Simulation summary

* Y4O4TeSe (Cmmm, #65): TASK harmonic average of the effective mass of holes over crystal directions 0.516 m0
* Ga3Se2S (Cm, #8), isolated sheet, 2 layers: PBE+D3(BJ) (remark: doubtful) harmonic average of the effective mass of holes over crystal directions 2.225 m0
* PbBr2 (Pnma, #62), isolated sheet, 1 layer: DFT-LDA (remark: doubtful) harmonic average of the effective mass of holes over crystal directions 2.044 m0
* ordered Cs0.5K0.5B3H3 (F-43m, #216): SCAN (remark: doubtful) harmonic average of the effective mass of holes over crystal directions 4.445 m0
* HfTiZr2O8 (P-1): DFT-LDA harmonic average of the effective mass of holes over crystal directions 2.155 m0
* MgZnCdO3 (Cm, #8): mBJ harmonic average of the effective mass of holes over crystal directions 1.258 m0
* ZrNBr (Pmmn): PBE+D3(BJ) harmonic average of the effective mass of holes over crystal directions 0.710 m0
* Cu3AgO2 (R-3m, #166): r2SCAN meta-GGA harmonic average of the effective mass of holes over crystal directions 0.557 m0, Voigt–Reuss–Hill shear modulus 9.38 GPa, Hill Young's modulus E_H 27.14 GPa, highest Gamma-point phonon wavenumber of the calculated cell 638.6 cm^-1, ν_H 0.447, polycrystalline longitudinal sound velocity 3.869 km s⁻¹
* LiSbO2 (P4mm, #99), isolated sheet, 2 layers: rev-vdW-DF2 harmonic average of the effective mass of holes over crystal directions 0.722 m0
* Pb3S2Se (P-3m1, #164): LAK (remark: doubtful) harmonic average of the effective mass of holes over crystal directions 0.150 m0
* ordered Hg0.4Zn0.6Se0.2Te0.8 (Imm2, #44): PBE+D3 harmonic average of the effective mass of holes over crystal directions 0.125 m0
* GeSb2S2Te2 (R3m): rev-vdW-DF2 harmonic average of the effective mass of holes over crystal directions 0.259 m0
* Cs2Pb2Cl5F (Amm2): PBEsol+D3(BJ) harmonic average of the effective mass of holes over crystal directions 0.288 m0
* ordered In0.25Ga0.75P0.75As0.25 (P1, #1): r2SCAN meta-GGA harmonic average of the effective mass of holes over crystal directions 0.198 m0
* GeSb2Se4 (R3m, #160): r²SCAN+rVV10 harmonic average of the effective mass of holes over crystal directions 0.150 m0
* ordered W0.5Mo0.5O3 (Pmc2_1, #26), isolated sheet, 2 layers: rev-vdW-DF2 harmonic average of the effective mass of holes over crystal directions 1.212 m0
* PbMnCl2I2 (P2/m): DFT (PBE) harmonic average of the effective mass of holes over crystal directions 0.990 m0, highest spin moment of any atom 4.373 Bohr magnetons
* ordered Sn0.5Ge0.5O, isolated sheet: r2SCAN meta-GGA harmonic average of the effective mass of holes over crystal directions 1.454 m0
* ordered Al0.75Ga0.25Te0.25Se0.25S0.5 (P1, #1): DFT (PBEsol) harmonic average of the effective mass of holes over crystal directions 0.882 m0, Al4TeSeS2–Ga4TeSeS2 mixing energy (Pm endmembers as reference) -11.86 meV per atom
* BN (Fmm2, #42), isolated sheet, 3 layers: DFT-LDA harmonic average of the effective mass of holes over crystal directions 0.675 m0
* ordered AgAl0.5Ga0.5Te2 (I-4, #82): MS2 harmonic average of the effective mass of holes over crystal directions 0.217 m0
* Mo3WO8 (P-6m2): PBE+D3(BJ) harmonic average of the effective mass of holes over crystal directions 0.556 m0
* HfSn3S4Se4, sheet: DFT (PBEsol) harmonic average of the effective mass of holes over crystal directions 0.410 m0, ΔE_mix vs. isostructural 2D HfSSe and 2D SnSSe 41.15 meV per atom
* Ga3Al3As4P2 (P1, #1): revPBE+D3(BJ) harmonic average of the effective mass of holes over crystal directions 0.216 m0